Calculated properties

r2SCAN + harmonic transition-state theory predicts that a dangling bond on an N atom bonded to two Si, near the Si$_3$N$_4$–Si(001) interface (4.3 Å into the amorphous Si3N4 from interface 2, total charge 0, reaction: N• + H2 → N-H + H) (remark: one path at one site in one model; only H's modes are counted; no tunnelling; not checked against measurements) has a ratio of reverse rate constants for H and D, k$_r$(H)/k$_r$(D), at 125 °C of 2.6 and a ratio of reverse rate constants for H and D, k$_r$(H)/k$_r$(D), at 400 °C of 2.0. ωB97M(2)//PBE0-D3(BJ) gives the gas-phase reaction CH2CHC(O)CHCHCCH → CH2CHCO + CHCHCCH (remark: not checked against measurements) an enthalpy of reaction at 298 K of 408.5 kJ mol⁻¹. r2SCAN meta-GGA gives a Zn atom (bonded to 4 O; 3.87 Å from the defect) at interstitial H (charge +1; as a hydroxyl; nearest metals Zn at 2.4 Å, In at 2.5 Å, Zn at 2.6 Å, In at 2.7 Å and Zn at 2.7 Å) in amorphous In-Zn oxide (In:Zn = 1:1) (remark: not checked against measurements; a learned potential made the glass; includes a lasting rearrangement of the glass; without the cell's charged background, about 0.2 eV higher per unit of positive charge; with the core hole its sign may differ) a Zn 1s binding energy shift in the initial-state approximation, relative to the Zn mean in the pristine film of 0.01 eV and a Zn 1s binding energy shift without final-state effects, relative to the same atom in the absence of the defect of -0.05 eV. detailed balance with unit sticking on rev-vdW-DF2 predicts that adsorbed CH$_3$NH$_2$ on the Ni-terminated (100) surface of δ-Ni$_2$Si (axis convention b < a < c) (remark: this method missed its lab check on binding energies) has a log₁₀ of the desorption rate coefficient in s⁻¹ at 200 °C of 2.1, a log₁₀ of the desorption rate coefficient in s⁻¹ at 300 °C of 4.6 and a log₁₀ of the desorption rate coefficient in s⁻¹ at 400 °C of 6.2. PBE0-D3(BJ)/SMD//B3LYP-D4 predicts that Ge-Si bond oxidation by H$_2$O$_2$ + HCl in water (SiGe, cluster model GeH$_2$(SiH$_3$)-SiH$_3$) (+3 explicit H2O, [preassociated etchant] = 1 M, one-step oxidation) (remark: this method missed its lab check; the change with temperature is unreliable; ωB97M-V's barriers for Ge and SiGe are far above those from measured etch rates) has a log10 of the reaction rate per bond in 1/s from the Eyring equation at 80 °C with the preassociated etchant complex at 1 M of -6.8. r2SCAN meta-GGA predicts that a Si dangling bond (backed by three O) with added H near the interface of nitrided SiO2 on Si(110) (6.1 Å from interface 1 on the amorphous SiO$_2$ side) (remark: one site in one model; a lower structure may be missing; the same calculation in HSE06 missed its lab check) has a binding energy (positive if bound) relative to interstitial H 5.3 Å into the amorphous SiO2 (Fermi level at the VBM of Si) of 2.74 eV, a binding energy (positive if bound) relative to interstitial H 5.3 Å into the amorphous SiO2 (Fermi level at mid-gap of Si) of 3.20 eV and a binding energy (positive if bound) relative to interstitial H 5.3 Å into the amorphous SiO2 (Fermi level at the CBM of Si) of 3.08 eV. PBEsol on r2SCAN geometries gives an added Pb atom in a-SiCN:H (H content 39 at.%) (averaged over the lowest-energy site in each cell) (remark: not checked against measurements; the glass is a bond-switching model) a (2+/0) charge transition level above the VBM of 0.88 eV. RPBE//rev-vdW-DF2 gives the bond scission of adsorbed CCCHCHCHCC that gives CCCHCCHCC* and H* on ruthenium (10$\bar{1}$5) (remark: not checked against measurements) a ΔE$_{rxn}$ (species adsorbed separately) of 0.29 eV.